Simulation summary

triclinic NiNa4TeO6 in P-1 | r2SCAN+U | mean Na on-site force constant 76 N/m | mean Ni on-site force constant 189 N/m | mean Te on-site force constant 721 N/m | mean O on-site force constant 201 N/m
orthorhombic VTi2O4 in Fdd2 | r2SCAN+U | mean Ti on-site force constant 244 N/m | mean V on-site force constant 274 N/m | mean O on-site force constant 193 N/m
double perovskite OsMgSr2O6 | r2SCAN | mean Sr on-site force constant 83 N/m | mean Mg on-site force constant 173 N/m | mean Os on-site force constant 756 N/m | mean O on-site force constant 190 N/m
monoclinic Mg3As2O8 in P21/c | r2SCAN | mean Mg on-site force constant 179 N/m | mean As on-site force constant 838 N/m | mean O on-site force constant 287 N/m